Q: What does HSE06 (relaxed in HSE06) give for an O vacancy in amorphous InGaZnO4 of low density (4.75 g/cm³) (mean over samples) (remark: a learned potential made the glass; not checked against measurements)?
A: The long-range migration barrier from the deepest site (charge +2) is 1.62 eV.